Computed values

SrPt2Zn4 (space group P42/mnm) / AM05 / DOS within ~0.4 eV of EF: 0.292 states/eV per atom
Ta3Ga2N (space group P4132), phosphorus dopant on a nitrogen site, P doping level: 25% / DFT-PBEsol (remark: doubtful: the average over energy may be far from the value at the Fermi level itself, and can even change the other way) / DOS within ~0.4 eV of EF: 0.427 states/eV per atom
TiSn2PtS8 (space group P2/m) / HSE06+D3(BJ) / DOS within ~0.4 eV of EF: 0.046 states/eV per atom
Ni3CuAl4 (space group Im-3m), zinc dopant on an aluminum site, sublattice concentration 1/16 / DFT-PBEsol / DOS within ~0.4 eV of EF: 0.366 states/eV per atom
CaMg8Al4 (space group C2/m), neutral O interstitial, 26-atom cell / revTPSS / DOS within ~0.4 eV of EF: 0.367 states/eV per atom
Sb4AsTe7 (space group P-3m1) / r²SCAN+D3(BJ) / DOS within ~0.4 eV of EF: 0.368 states/eV per atom
CaAg2Cu9 (space group C2/m), neutral silver-site vacancy, 36 atoms per supercell / HSEsol / DOS within ~0.4 eV of EF: 0.265 states/eV per atom
ordered Mg2.5Zn0.5Ag (space group Pbam), copper dopant on a zinc site, sublattice concentration 1/4 / DFT (r2SCAN) / DOS within ~0.4 eV of EF: 0.278 states/eV per atom